Calculated properties

H2* dissociation to 2 H* on the Rh(111) surface covered with 2.5 EtCp per nm², periodic surface cell of 1.57 square nanometres / harmonic transition-state theory on RPBE//rev-vdW-DF2 (remark: an adsorbed state may be short-lived; it may split as it lands; the reactant is unbound in this method, so this means little) / log10 of the rate constant of the forward reaction in s⁻¹ at 200 °C: 9.3 / log10 of the rate constant of the forward reaction in s⁻¹ at 300 °C: 9.5 / log10 of the rate constant of the forward reaction in s⁻¹ at 400 °C: 9.7
the reaction Al(iPr-amd)(C2H5)* → Al(C2H5)* + iPr-amd* on Al/Ni-terminated NiAl(110), iPr-amd: N,N'-diisopropylacetamidinate / harmonic transition-state theory on optB88-vdW//rev-vdW-DF2 (remark: the same calculation in rev-vdW-DF2 missed its lab check on barriers) / log10 of the rate constant of the forward reaction in s⁻¹ at 200 °C: 0.8 / log10 of the rate constant of the forward reaction in s⁻¹ at 300 °C: 2.9 / log10 of the rate constant of the forward reaction in s⁻¹ at 400 °C: 4.4 / log₁₀(k_−1/s⁻¹), reverse step, per site with θ = 1 for each reacting adsorbate, T = 300 °C: 6.0
reaction Ru(C6H6)* + O* → Ru(cyclo[CCHCHCHCHCH])* + OH* on Ru(10-11) / harmonic transition-state theory on RPBE//rev-vdW-DF2 / log10 of the forward reaction rate per site in s⁻¹ at unit coverages and 200 °C: -0.9 / log10 of the forward reaction rate per site in s⁻¹ at unit coverages and 300 °C: 1.7 / log10 of the forward reaction rate per site in s⁻¹ at unit coverages and 400 °C: 3.5 / log₁₀(k_−1/s⁻¹), reverse step, per site with θ = 1 for each reacting adsorbate, T = 300 °C: 4.0
reaction SiI3CH2CHCH2(a) → SiI2CH2CHCH2(a) + I(a) on δ-Ni2Si(100), Ni termination, b < a < c axis convention / harmonic transition-state theory on rev-vdW-DF2 (remark: this method missed its lab check on barriers) / log10 of the rate constant of the forward reaction in s⁻¹ at 200 °C: 8.5 / log10 of the rate constant of the forward reaction in s⁻¹ at 300 °C: 9.2 / log10 of the rate constant of the forward reaction in s⁻¹ at 400 °C: 9.7 / log₁₀(k_−1/s⁻¹), reverse step, per site with θ = 1 for each reacting adsorbate, T = 300 °C: -10.9 / log10 of the fraction of gas-phase collisions with the surface that lead to reaction at 300 °C: 0.0
the reaction CH3CNCH3* → CH3NCCH2* + H* on Si-terminated MnP-type RhSi(011) (axes b < a < c) / harmonic transition-state theory on RPBE//rev-vdW-DF2 / log10 of the rate constant of the forward reaction in s⁻¹ at 200 °C: 0.1 / log10 of the rate constant of the forward reaction in s⁻¹ at 300 °C: 2.2 / log10 of the rate constant of the forward reaction in s⁻¹ at 400 °C: 3.8 / log₁₀(k_−1/s⁻¹), reverse step, per site with θ = 1 for each reacting adsorbate, T = 300 °C: 5.8
MoBr4* + SiCl3* -> MoBr3* + SiBrCl3* on Si-terminated tetragonal MoSi2 (112) / harmonic transition-state theory on RPBE//rev-vdW-DF2 (remark: close to its periodic image, so may depend on the cell's size; further bonds break past the saddle) / log10 of the forward reaction rate per site in s⁻¹ at unit coverages and 200 °C: -7.0 / log10 of the forward reaction rate per site in s⁻¹ at unit coverages and 300 °C: -3.6 / log10 of the forward reaction rate per site in s⁻¹ at unit coverages and 400 °C: -1.2 / log₁₀(k_−1/s⁻¹), reverse step, per site with θ = 1 for each reacting adsorbate, T = 300 °C: -9.9
surface step SiCH₃* + H* → CH₄* + Si* over Si-terminated NiSi₂(111) / harmonic transition-state theory on rev-vdW-DF2 (remark: this method missed its lab check on barriers) / log10 of the forward reaction rate per site in s⁻¹ at unit coverages and 200 °C: -5.2 / log10 of the forward reaction rate per site in s⁻¹ at unit coverages and 300 °C: -1.9 / log10 of the forward reaction rate per site in s⁻¹ at unit coverages and 400 °C: 0.4 / log₁₀(k_−1/s⁻¹), reverse step, per site with θ = 1 for each reacting adsorbate, T = 300 °C: -4.7
dissociation of adsorbed CCN into C2* and N* on Si-terminated TaSi2(10-12) / harmonic transition-state theory on RPBE//rev-vdW-DF2 (remark: the surface itself rearranges) / log10 of the rate constant of the forward reaction in s⁻¹ at 200 °C: 0.3 / log10 of the rate constant of the forward reaction in s⁻¹ at 300 °C: 2.5 / log10 of the rate constant of the forward reaction in s⁻¹ at 400 °C: 4.0 / log₁₀(k_−1/s⁻¹), reverse step, per site with θ = 1 for each reacting adsorbate, T = 300 °C: 0.0
the reaction CoHCl* → CoCl* + H* on Co(0001) / harmonic transition-state theory on rev-vdW-DF2 (remark: this method missed its lab check on barriers) / log10 of the rate constant of the forward reaction in s⁻¹ at 200 °C: 11.4 / log10 of the rate constant of the forward reaction in s⁻¹ at 300 °C: 11.7 / log10 of the rate constant of the forward reaction in s⁻¹ at 400 °C: 11.9 / log₁₀(k_−1/s⁻¹), reverse step, per site with θ = 1 for each reacting adsorbate, T = 300 °C: 11.3
conversion of surface-bound MoF5 and AlH2 into surface-bound MoF4 and AlH2F on Mo(110) / harmonic transition-state theory on optB88-vdW//rev-vdW-DF2 (remark: the same calculation in rev-vdW-DF2 missed its lab check on barriers) / log10 of the forward reaction rate per site in s⁻¹ at unit coverages and 200 °C: 8.7 / log10 of the forward reaction rate per site in s⁻¹ at unit coverages and 300 °C: 9.2 / log10 of the forward reaction rate per site in s⁻¹ at unit coverages and 400 °C: 9.5 / log₁₀(k_−1/s⁻¹), reverse step, per site with θ = 1 for each reacting adsorbate, T = 300 °C: -3.0
reaction AlCpCl* → AlCl* + (Cp)* on Al-terminated Al3Ti(110) / harmonic transition-state theory on optB88-vdW//rev-vdW-DF2 (remark: the same calculation in rev-vdW-DF2 missed its lab check on barriers) / log10 of the rate constant of the forward reaction in s⁻¹ at 200 °C: 6.9 / log10 of the rate constant of the forward reaction in s⁻¹ at 300 °C: 8.0 / log10 of the rate constant of the forward reaction in s⁻¹ at 400 °C: 8.7 / log₁₀(k_−1/s⁻¹), reverse step, per site with θ = 1 for each reacting adsorbate, T = 300 °C: 10.4
reaction Ti(CH3CH(CH3)O)3(NH)* → Ti(CH3CH(CH3)O)3* + NH* on N/Ti-terminated TiN(100) / harmonic transition-state theory on optB88-vdW//rev-vdW-DF2 (remark: the same calculation in rev-vdW-DF2 missed its lab check on barriers) / log10 of the rate constant of the forward reaction in s⁻¹ at 200 °C: -10.9 / log10 of the rate constant of the forward reaction in s⁻¹ at 300 °C: -6.6 / log10 of the rate constant of the forward reaction in s⁻¹ at 400 °C: -3.7 / log₁₀(k_−1/s⁻¹), reverse step, per site with θ = 1 for each reacting adsorbate, T = 300 °C: 7.7
reaction Al(acac)* → Al* + acac* on Al-terminated RuAl(100), acac: acetylacetonate / harmonic transition-state theory on r2SCAN+rVV10//rev-vdW-DF2 (remark: the same calculation in rev-vdW-DF2 missed its lab check on barriers) / log10 of the rate constant of the forward reaction in s⁻¹ at 200 °C: 0.1 / log10 of the rate constant of the forward reaction in s⁻¹ at 300 °C: 2.7 / log10 of the rate constant of the forward reaction in s⁻¹ at 400 °C: 4.5 / log₁₀(k_−1/s⁻¹), reverse step, per site with θ = 1 for each reacting adsorbate, T = 300 °C: 12.5
step from cyclo[CH2CH2CHCHCH2CHCHCH]* and O* (initial state) to cyclo[CH2CHCHCH2CHCHCHCH]* and OH* (final state) on the Cu(111) facet / harmonic transition-state theory on RPBE//rev-vdW-DF2 / log10 of the forward reaction rate per site in s⁻¹ at unit coverages and 200 °C: 5.7 / log10 of the forward reaction rate per site in s⁻¹ at unit coverages and 300 °C: 7.0 / log10 of the forward reaction rate per site in s⁻¹ at unit coverages and 400 °C: 7.8 / log₁₀(k_−1/s⁻¹), reverse step, per site with θ = 1 for each reacting adsorbate, T = 300 °C: 9.2
the reaction SiH4* → SiH3* + H* on Si-terminated NbSi2(10-12) / harmonic transition-state theory on r2SCAN+rVV10//rev-vdW-DF2 (remark: the same calculation in rev-vdW-DF2 missed its lab check on barriers) / log10 of the rate constant of the forward reaction in s⁻¹ at 200 °C: 13.0 / log10 of the rate constant of the forward reaction in s⁻¹ at 300 °C: 13.1 / log10 of the rate constant of the forward reaction in s⁻¹ at 400 °C: 13.1 / log₁₀(k_−1/s⁻¹), reverse step, per site with θ = 1 for each reacting adsorbate, T = 300 °C: 7.6 / log10 of the fraction of gas-phase collisions with the surface that lead to reaction at 300 °C: 0.0
bond scission of adsorbed CH2C that gives CHC* and H* on nickel (111) / harmonic transition-state theory on optB88-vdW//rev-vdW-DF2 (remark: the same calculation in rev-vdW-DF2 missed its lab check on barriers) / log10 of the rate constant of the forward reaction in s⁻¹ at 200 °C: 4.1 / log10 of the rate constant of the forward reaction in s⁻¹ at 300 °C: 5.6 / log10 of the rate constant of the forward reaction in s⁻¹ at 400 °C: 6.7 / log₁₀(k_−1/s⁻¹), reverse step, per site with θ = 1 for each reacting adsorbate, T = 300 °C: 5.4